DFT results

Formula & Case & Theory & Remark & Result \\
\hline
Ge_Si at the NiSi(100)/Si(111) interface & 1.3×10¹⁴ atoms/cm² & DFT (r2SCAN) & an idealized interface; this method failed its lab check & barrier height for electrons (Φ_B,n) 0.27 eV; p-type Schottky barrier height 0.50 eV \\
SiO₁.₄₅N₀.₃₆/single-layer WS₂ interface & - & r²SCAN with hybrid band edges & a learned potential made the glass; this method failed its lab check & conduction band offset (SiO1.45N0.36 relative to WS2) 2.505 eV; valence band offset (barrier for holes) 2.801 eV \\
AlO₀.₆N₀.₆/single-layer MoTe₂ interface & - & r²SCAN with hybrid band edges & a learned potential made the glass; this method failed its lab check & conduction band offset (AlO0.6N0.6 relative to MoTe2) 1.166 eV; valence band offset (barrier for holes) 2.157 eV \\
W(110) on Y2O3(110) (bixbyite structure) & - & r²SCAN+rVV10 with HSE06 band edges & - & n-SBH 1.94 eV \\
Pnma PtSi(101) on P-62m CaAgP(10-10) & - & r²SCAN+rVV10 with HSE06 band edges & this method failed a lab check: a barrier's change between two metals on one substrate & n-SBH 0.14 eV; p-SBH 0.00 eV \\
HfGe on ZnTe(001) & - & r²SCAN with HSE06 band edges & this method failed its lab check & n-SBH 1.08 eV; p-SBH 0.88 eV \\
CdZnTe₂ (001) contacted by TiSi & - & r²SCAN with HSE06 band edges & this method failed a lab check: a barrier's change between two contacts on one III–V crystal; this method failed a lab check: a barrier's change between two nitrides or other such compounds on Si or Ge & n-SBH 0.81 eV; p-SBH 0.67 eV \\
Ni₃N (0001) deposited on ScF₃ (110) & - & r²SCAN+rVV10 with HSE06 band edges & this method failed a lab check: a barrier's change between two metals on one substrate & n-SBH 2.78 eV; p-SBH 6.01 eV \\